Computed values

We ran r2SCAN's bands fitted to HSE06's (with spin-orbit coupling) on Be2SnSiAs4 (I-4) and found that its energy gap Eg of the band structure used, at the HSE06+SOC level is 1.20 eV.
When Sc4C3 (I-43d) (temperature: 900, bands: hse06, carriers: electrons, doping: 19) is calculated with r2SCAN's bands fitted to HSE06's (with spin-orbit coupling), the energy gap Eg of the band structure used, at the HSE06+SOC level is 0.97 eV.
We ran r2SCAN's bands fitted to HSE06's (with spin-orbit coupling) on ordered Ga0.5Al0.5As0.5P0.5 (R3m) and found that its energy gap Eg of the band structure used, at the HSE06+SOC level is 1.96 eV.
When strontium indium oxide (Pnma) is calculated with r2SCAN's bands fitted to HSE06's (with spin-orbit coupling), the energy gap Eg of the band structure used, at the HSE06+SOC level is 3.46 eV.